{"compound": "InGaZnO4", "space_group": "P2/m", "system": "Hg on Ga's site, with its cations ordered, net spin 1 μB at charge 0 and 0 μB at charge -1", "method": "r2SCAN", "remark": "such energies were too low in their lab check", "vertical transition energy for radiative electron capture, initial charge state 0 [eV]": 0.55, "vertical valence-band-to-defect transition energy, initial charge 0 [eV]": 1.25}
{"compound": "monoclinic hafnium oxide", "system": "H(i)-N(i), total magnetic moment 1 μB for q = +1 and 0 μB for q = 0, metastable configuration at q = +1", "method": "DD-r2SCAN", "remark": "one charge is never the lowest (negative U); the host also self-traps holes; such values missed their lab check", "vertical emission energy for radiative hole capture at charge state 0 [eV]": 0.36, "vertical valence-band-to-defect transition energy, initial charge +1 [eV]": 3.73}